DFT results

Pt₂Pd₃Ge₂Sn₃ (P3m1) was studied in optB86b-vdW, where its density of states within about 0.2 eV of the Fermi energy equals 0.485 states/eV per atom.